Computed values

## indium gallium zinc oxide in R3m, #160, Ca_In, using elemental reference phases for the atomic chemical potentials
hybrid DFT (HSE06) results
remark: not checked against measurements
formation energy E_f of the defect with charge +1 for a Fermi level at the top of the valence band: -0.82 eV
formation energy E_f of the defect with charge -1 for a Fermi level at the top of the valence band: 0.17 eV

## clean NiAl(110) surface, ordered monolayer of the thiol C11H24OS (R-SH → RS* + ½ H2, R = 11-hydroxyundecyl), 3.46 molecules per square nanometre, with 2 in the computational cell
rev-vdW-DF2 results
number of gauche dihedrals in the tail chains: 0 per cell
average number of molecule–surface bonds: 3 per molecule
average distance from the adsorbate's S to the surface Ni atoms it is bonded to: 2.38 Å
average distance from the adsorbate's S to the surface Al atoms it is bonded to: 2.50 Å

## Mo(C6H6)(CO)3* dissociation into Mo(CO)3* and C6H6* on Mo(110) with 9.1 preadsorbed CO per nm², supercell area of 1.75 nm²
r2SCAN+rVV10//rev-vdW-DF2 results
remark: the same calculation in rev-vdW-DF2 missed its lab check on clean surfaces' barriers; only an estimate, as no saddle converged; the clean surface's value is doubtful
ETS(covered) − ETS(clean), both relative to the gas phase: 4.96 eV

## corundum (alumina), nearest-neighbor Ge_Al–F_O pair, charge +1, spin 1/2, about C1 symmetry, nucleus: O with 1 Ge at 1.88 Å and 3 Al at 1.89 to 2.05 Å, 1.88 Å from the atom with the most spin
PBEsol on HSE06 geometries results
remark: this charge is never the stable one; the sign means little, as η is near 1
e²qQ/h for ¹⁷O: 2.85 MHz

## a-HfO2 on a-In2O3, O atom (bonded to 1 N at 1.31 Å and 2 In at 2.26 to 2.34 Å; bonded to the added N; 1.7 Å into the amorphous In2O3 from the interface) at an O vacancy with 2 N in place of 2 O beside it (charge +5; spin moment 1 μB; 0.7 Å into the amorphous In2O3 from the interface) in a stack
hybrid DFT (HSE06) results
remark: one small model of the interface; includes a wider rearrangement of the stack; an unsure alignment; atoms move off their sites; the defect has rebonded away from its first site
IAO-derived net atomic charge q(O) in the ground state: -0.43 e

## amorphous Ga2O3, Ga atom (bonded to 4 O; 2.35 Å from the defect) at interstitial H (charge +1; as a hydroxyl; nearest metals Ga at 2.3 Å, Ga at 2.3 Å, Ga at 2.5 Å, Ga at 2.5 Å and Ga at 3.1 Å)
DFT (r2SCAN) results
remark: not checked against measurements; a learned potential made the glass; without the cell's charged background, about 0.2 eV higher per unit of positive charge; with the core hole its sign may differ
initial-state chemical shift of the Ga 1s binding energy from its mean in the defect-free film: 0.02 eV
Ga 1s binding energy shift without final-state effects, relative to the same atom in the absence of the defect: 0.27 eV

## the 180° domain wall on (10-10) in wurtzite CdSe, the zigzag inversion boundary IDB*, at -3% biaxial strain across the polar axis
DFT (PBEsol) results
remark: not checked against measurements; the functionals may have ended in unlike forms of the wall
domain-wall energy: 114.4 mJ/m²

## vapor-phase conversion of TaH2Br3 and BH3 into TaH3Br2 and BH2Br by exchange of ligands
PW6B95-D3(BJ)//ωB97X-D3(BJ) results
remark: not checked against measurements
enthalpy of reaction at 298 K: 69.4 kJ mol⁻¹